DFT results

rev-vdW-DF2 gives the band of the C-C stretch of CH bonded to two C and Ru (mixed with the bend of CH bonded to two C and Ru; the higher in wavenumber of 2 such; 2 modes per cell) at the reacting site after the step O-H* + RuCpEt(CO)2 → O-Ru(C5H5)(CO)2* + C2H6 on α-cristobalite SiO<sub>2</sub>(101) slab bearing 4.9 single silanols (≡Si-OH) per square nanometer of surface (cell covering 1.6 square nanometres) (remark: the product may have lower forms) a mean length of the stretching bonds of 1.433 Å.

HSE06 gives Nb on Zr's site next to interstitial F in monoclinic ZrO2 in P21/c (charge -1, spin 1/2, about C1 symmetry, nucleus: O with 3 Zr at 2.16 to 2.24 Å and 1 Nb at 2.24 Å, 2.24 Å from the atom with the most spin) an isotropic ¹⁷O hyperfine coupling a of -2.76 MHz, an axial ¹⁷O hyperfine coupling b (A∥ = a + 2b) of -3.12 MHz, a quadrupole coupling eQVzz/h of ¹⁷O of 0.43 MHz, a field-gradient asymmetry η of 0.28, a net spin on the atom (in its Voronoi cell) of 0.024 electrons and a net p spin on the atom (in its PAW sphere) of 0.007 electrons.

r2SCAN predicts that substitutional In on the W site in amorphous W<sub>4</sub>N (unweighted average over sites) (remark: not checked against measurements; a learned potential made the glass; only 1 site gave a value; sites were chosen for an easy hop of the host's atom) has a barrier to hop into a neighbouring W vacancy of 0.31 eV and an activation energy of the vacancy hop relative to W's own (barrier difference less binding) of -1.77 eV.

TASK on r²SCAN geometries predicts that InP (F-43m) with N on 3.12% of the P sites (6.1×10²⁰ cm⁻³) (periodic array of neutral dopants, at the undoped r2SCAN+rVV10 lattice, no spin-orbit coupling) (remark: not checked against measurements) has a shift of the valence band edge on doping (aligned at the host's cores) of -0.028 eV, a spectral weight kept by the valence band edge of 97 %, a share of the valence band edge on N of 1.5 %, a shift of the conduction band edge on doping (aligned at the host's cores) of -0.523 eV, a spectral weight kept by the conduction band edge of 61 % and a share of the conduction band edge on N of 6.0 %.

r²SCAN+rVV10 on r²SCAN geometries gives one impact of a neutral 5 eV H atom on unterminated amorphous InGaZnO<sub>4</sub> (perpendicular incidence, aimed 0.1 Å off the highest In atom, path 1.69 Å from O (at the top) and 0.10 Å from In (1.2 Å below the top), substrate at 0 K, at maximum force on the projectile) (remark: not checked against measurements; one trajectory, not a mean; a learned potential made the glass) a potential energy (relative to the slab at rest and the projectile far away) of 4.89 eV.

HSE06 on r²SCAN geometries predicts that an O atom (bonded to 4 In; 3.06 Å from the defect) at an O vacancy (charge +2; the missing O was bonded to 3 In and 1 Ga; nearest metals Ga at 2.3 Å, In at 2.6 Å, In at 2.6 Å, In at 2.6 Å and Zn at 2.7 Å) in In-Ga-Zn oxide (amorphous, 4:1:1 metal atomic ratio) (remark: such values missed their lab check; a learned potential made the glass) has a quadrupole coupling C_Q of ¹⁷O of -2.84 MHz.

r2SCAN predicts that Cr on Mg's site in MgO in Fm-3m (net spin 2 μB at charge +2 and 3 μB at charge +1) (remark: from an extrapolated curve; such barriers missed their lab check, and real ones can be far lower) has a classical capture barrier from the configuration-coordinate curves (hole capture at charge +1) of 0.18 eV and a Marcus capture barrier (hole capture at charge +1) of 0.19 eV.

r²SCAN molecular dynamics predicts that one impact of a neutral 50 eV Ar atom on hydroxylated monoclinic HfO2(001), with 7.6 bridging OH per nm², after adding 7.6 HF per nm² (incident along the normal, aimed at a point 0.1 Å from the highest Hf atom, on a line that passes 0.70 Å from F at the top and 1.99 Å from H at the top, slab at 0 K) (remark: not checked against measurements; the total energy wasn't well conserved; one trajectory, not a mean) has a rotational and vibrational kinetic energy of the H2O ejected from the front (as it comes clear, the higher of its 2 distinct values) of 0.48 eV, an energy along the normal that the H2O ejected from the front lacks to escape of 0.07 eV and a lateral kinetic energy of the H2O ejected from the front (as it comes clear) of 0.03 eV.